Calculated properties

* Ta2PdS4Se2, 2D slab: PBEsol D(E) averaged from about 0.2 eV below to about 0.2 eV above E_F 0.162 states/eV per atom
* tantalum niobium silicide (Ta2NbSi6) (C222), biaxially strained by -3% in the (001) plane: PBEsol D(E) averaged from about 0.2 eV below to about 0.2 eV above E_F 0.418 states/eV per atom, energy relative to the unstrained structure 38.79 meV/atom, half-trace of the in-plane stress tensor (compression negative) -14.63 GPa
* Co-Cu compound Co5Cu3 (Fmm2), biaxially strained by -0.5% in the (010) plane: PBEsol D(E) averaged from about 0.2 eV below to about 0.2 eV above E_F 0.970 states/eV per atom, spin polarization near the Fermi level -67.21 %, largest on-site spin moment 1.594 Bohr magnetons, energy relative to the unstrained structure 0.799 meV/atom, half-trace of the in-plane stress tensor (compression negative) -2.112 GPa
* ZrSeN2S (I-4m2): LDA D(E) averaged from about 0.2 eV below to about 0.2 eV above E_F 0.512 states/eV per atom
* La-Ir compound LaIr5 (P6/mmm), with the lattice vectors of LaCu5: vdW-DF-C09 D(E) averaged from about 0.2 eV below to about 0.2 eV above E_F 1.059 states/eV per atom
* Sn3Ge3Si4 (Imm2), +1.5% uniaxial strain along [010]: LDA D(E) averaged from about 0.2 eV below to about 0.2 eV above E_F 0.068 states/eV per atom, energy relative to the unstrained structure 1.836 meV/atom, applied uniaxial stress (σ > 0 for tension) 1.555 GPa
* Ta3SiC4 (P-43m), ε_[001] = +2%, uniaxial: PBEsol D(E) averaged from about 0.2 eV below to about 0.2 eV above E_F 0.549 states/eV per atom, energy relative to the unstrained structure 2.513 meV/atom, applied uniaxial stress (σ > 0 for tension) 3.212 GPa
* V-W compound VW (Cmmm): MS2 D(E) averaged from about 0.2 eV below to about 0.2 eV above E_F 0.914 states/eV per atom, average electron speed at the Fermi level 4.864 10⁵ m/s
* InGa2N2As (P3m1), at 6 gigapascals: PBEsol D(E) averaged from about 0.2 eV below to about 0.2 eV above E_F 0.175 states/eV per atom
* barium iron tantalate (Ba2FeTaO6) (P4/mmm): revPBE (remark: not the ground state) D(E) averaged from about 0.2 eV below to about 0.2 eV above E_F 0.229 states/eV per atom, spin polarization near the Fermi level -52.42 %, largest on-site spin moment 3.520 Bohr magnetons
* SnSi7 (P3m1), +2% biaxial strain in the (0001) plane: LDA D(E) averaged from about 0.2 eV below to about 0.2 eV above E_F 0.086 states/eV per atom
* niobium tungsten oxide (NbWO4) (Cmmm), -2.4% strain along the [100] axis, no transverse cell relaxation: r2SCAN (remark: doubtful: the average over energy may be far from the value at the Fermi level itself, and can even change the other way) D(E) averaged from about 0.2 eV below to about 0.2 eV above E_F 0.467 states/eV per atom